Task: estimate the PET-OMat-S (machine-learned potential) result for VNb2Mn3 (P4/mmm).
Answer: B_0 208 GPa

Q: What does TM give for Mg3ZnO4 (P4/mmm) (-4.5% strain applied along the [100] axis)?
A: The elastic strain energy is 19.27 meV atom⁻¹ and the uniaxial stress (+ tensile, − compressive) is -14.74 GPa.

Task: estimate the DFT-PBEsol result for hexagonal Pd2Ge.
Answer: volume 15 Å³/atom

Task: estimate the rev-vdW-DF2 result for LaYRu2Co2B4 (C222) (-0.75% strain applied along the [100] axis).
Answer: computed bandgap energy 0.0 eV